Calculated properties

| formula | symmetry | system | functional | calculated smallest direct gap [eV] | experimental value |
|---|---|---|---|---|---|
| TiSiC2 | P3m1 | - | LAK | 1.361 | - |
| ordered Hf0.5Zr0.5S2 | P2/m | +1% biaxial strain parallel to (100) | PBE0@PBE | 2.539 | - |
| BaPbHf2O6 | P4/mmm | - | rev-vdW-DF2 | 3.697 | - |
| Li8GeO6 | P63cm | - | DFT (PBEsol) | 3.430 | - |
| Ga2Al2SbAs3 | Fmm2 | at a pressure of 4 GPa | HSE06@PBE | 1.542 | - |
| trigonal Ge2Sb2Te5 | - | - | PBE0 | 1.123 | optical gap = 0.5 eV (hexagonal) |
| Pb2Hg3Zn3S8 | P3m1 | - | DFT (PBE) | 0.154 | - |
| SbAlO3 | P4mm | - | rSCAN | 2.340 | - |